Simulation summary

r2SCAN gives P42/nmc tetragonal ZrO<sub>2</sub>, Nd on 6.25% of cation sites, compensating O vacancies on 1.56% of O sites (in-plane cell vectors of the polar phase's (001) plane scaled by 0% biaxial strain, own orientation of lowest energy, one special quasi-random Zr<sub>30</sub>Nd<sub>2</sub>O<sub>63</sub> cell) (remark: the same calculation in r2SCAN+rVV10 missed its lab check) a ΔE vs. polar Pca21 film of 10.7 meV per formula unit.